r2SCAN+SOC run on Hf3Ti3CoSeS [P-6], +1.6% biaxial strain in the (0001) plane, other dimensions held finished: computed band gap = 0.00 eV
DFT (LDA) run on CdZrSi2O7 [C2], -4.5% uniaxial strain along [100], other dimensions held finished: mean electron effective mass = 0.57 electron masses
DFT (r2SCAN) run on TcPt3O6 [Cmmm], -1.5% biaxial strain in the (010) plane finished: density of states within about 0.2 eV of the Fermi level = 0.370 states/eV per atom, energy relative to the unstrained cell = 6.280 meV/atom, mean in-plane stress, positive in tension = -5.763 GPa
MACE-MPA-0 (machine-learned potential) run on Al5N2PAs2 [R3m], R3m order with 30% unlike pairs finished: volume = 17.1 Å³ per atom
DFT-PBEsol run on CsTaH6 [R-3] (remark: doubtful) finished: lattice constant a = 6.746 Å, lattice constant c = 16.40 Å
N12 run on ordered Ga0.4Al0.6P [Cm], +0.75% [100] uniaxial strain finished: onset of strong absorption (10 per μm) = 3.113 eV, reflectance at 589 nm = 29.06 %, refractive index at 589 nm = 3.339, extinction coefficient at 589 nm = 0.001, refractive index at 193 nm = 1.292, extinction coefficient at 193 nm = 2.800
hybrid DFT (HSE06) run on K3TaSeTe3 [R3m], -0.5% uniaxial strain along [0001] finished: computed band gap = 2.07 eV
DFT (LDA) run on 2H-MoTe2, sheared by +3% between the [11-20] and [0001] axes finished: energy relative to the unstrained cell = 1.857 meV/atom, shear stress = 0.806 GPa